Computed values

the gas-phase dissociation SiCl3(NMe2)⁻ → SiCl3⁻ + NMe2 was studied in ωB97M-V//ωB97X-D3(BJ) (remark: not checked against measurements), where its dissociation energy at 0 K equals 1.36 eV. the gas-phase dissociation CF3CF=CHF⁻ → CHFCFCF2 + F⁻ (parent molecule: (Z)-1,2,3,3,3-pentafluoropropene) was studied in ωB97M-V//ωB97X-D3(BJ) (remark: not checked against measurements; the ion is twisted about the double bond; the ion is at best metastable), where its dissociation energy at 0 K equals 1.66 eV. F⁻ formation from gas-phase ZrF2Cl⁻ by neutral loss of ZrFCl was studied in ωB97M-V//ωB97X-D3(BJ) (remark: not checked against measurements), where its dissociation energy at 0 K equals 4.72 eV. Within ωB97M-V//ωB97X-D3(BJ), the gas-phase dissociation TiCl4(NCMe)⁺ → TiCl3(NCMe) + Cl⁺ (NCMe: acetonitrile) (remark: not checked against measurements) is found to have a dissociation energy at 0 K of 6.36 eV. gas-phase CF3 elimination from Si(CF3)4⁻ yielding Si(CF3)3⁻ was studied in ωB97M-V//ωB97X-D3(BJ) (remark: not checked against measurements), where its dissociation energy at 0 K equals 1.29 eV. Within ωB97M-V//ωB97X-D3(BJ), the gas-phase dissociation Rh(NH2)(chd)⁺ → Rh(chd) + NH2⁺ (chd: 1,3-cyclohexadiene) (remark: not checked against measurements) is found to have a dissociation energy at 0 K of 7.47 eV. the gas-phase dissociation SiF2ClI⁺ → SiF2I + Cl⁺ was studied in ωB97M-V//ωB97X-D3(BJ) (remark: not checked against measurements), where its dissociation energy at 0 K equals 7.78 eV. Within ωB97M-V//ωB97X-D3(BJ), the B(OH2)⁺ + F dissociation pathway of isolated BF(OH2)⁺ (remark: not checked against measurements) is found to have a dissociation energy at 0 K of 5.72 eV. Within ωB97M-V//ωB97X-D3(BJ), the gas-phase dissociation CuF⁺ → Cu⁺ + F (remark: not checked against measurements; the double hybrid and the other functionals disagree) is found to have a dissociation energy at 0 K of 1.55 eV. Within ωB97M-V//ωB97X-D3(BJ), the gas-phase dissociation GeMe2I2⁻ → GeMeI2⁻ + CH3 (remark: not checked against measurements) is found to have a dissociation energy at 0 K of 1.35 eV. the gas-phase dissociation InCl2(dmp)⁺ → InCl2 + dmp⁺ (rearranged) (dmp: 3-dimethylaminopropyl) was studied in ωB97M-V//ωB97X-D3(BJ) (remark: not checked against measurements), where its dissociation energy at 0 K equals 0.15 eV. Within ωB97M-V//ωB97X-D3(BJ), the gas-phase dissociation Al(EtCp)Me2⁻ (rearranged) → AlMe2⁻ + EtCp (remark: not checked against measurements; the ion is at best metastable) is found to have a dissociation energy at 0 K of 2.37 eV. the gas-phase dissociation As(tBu)Cl2⁺ → As(tBu)Cl + Cl⁺ was studied in ωB97M-V//ωB97X-D3(BJ) (remark: not checked against measurements), where its dissociation energy at 0 K equals 7.55 eV. the W(CO)(PH3)⁺ + CO dissociation channel of isolated W(CO)2(PH3)⁺ was studied in ωB97M-V//ωB97X-D3(BJ) (remark: not checked against measurements; unsure, as CCSD(T) disagrees; a ground state's spin is unsure), where its dissociation energy at 0 K equals 1.74 eV. Within ωB97M-V//ωB97X-D3(BJ), the gas-phase dissociation RuCp(SiH3)(CO)⁺ → RuCp(SiH3) + CO⁺ (remark: not checked against measurements) is found to have a dissociation energy at 0 K of 9.67 eV. Within ωB97M-V//ωB97X-D3(BJ), the gas-phase dissociation EtSH⁺ → CH3CHSH + H⁺ (parent molecule: ethanethiol) (remark: not checked against measurements) is found to have a dissociation energy at 0 K of 8.23 eV. the gas-phase dissociation WF4Cl2⁺ → WF4Cl + Cl⁺ was studied in ωB97M-V//ωB97X-D3(BJ) (remark: not checked against measurements), where its dissociation energy at 0 K equals 4.56 eV. H⁺ elimination from HCN⁺ in vacuum to yield CN (parent molecule: hydrogen cyanide) was studied in ωB97M-V//ωB97X-D3(BJ) (remark: not checked against measurements), where its dissociation energy at 0 K equals 5.72 eV. the gas-phase dissociation AlH3(PMe3)⁻ (in loosely held pieces) → AlH3⁻ + PMe3 was studied in ωB97M-V//ωB97X-D3(BJ) (remark: not checked against measurements; the ion is at best metastable; a dipole-bound anion wouldn't show in this basis), where its dissociation energy at 0 K equals 0.26 eV. the gas-phase dissociation SeHPh⁺ → SePh + H⁺ was studied in ωB97M-V//ωB97X-D3(BJ) (remark: not checked against measurements), where its dissociation energy at 0 K equals 8.35 eV. the gas-phase dissociation AlH2(OH2)⁻ (in loosely held pieces) → AlH2⁻ + H2O was studied in ωB97M-V//ωB97X-D3(BJ) (remark: not checked against measurements), where its dissociation energy at 0 K equals 0.49 eV. Within ωB97M-V//ωB97X-D3(BJ), H⁺ elimination from CH2Cl2⁺ in vacuum to yield CHCl2 (remark: not checked against measurements) is found to have a dissociation energy at 0 K of 6.52 eV. Within ωB97M-V//ωB97X-D3(BJ), the gas-phase fragmentation of the rearranged CHClBr2⁺ cation to Cl⁺ and neutral CHBr2 (remark: not checked against measurements) is found to have a dissociation energy at 0 K of 6.05 eV. Within ωB97M-V//ωB97X-D3(BJ), the gas-phase dissociation MnCl(CO)4⁻ → Mn(CO)4⁻ + Cl (remark: not checked against measurements; far from the other functionals; the double hybrid and the other functionals disagree) is found to have a dissociation energy at 0 K of 4.18 eV.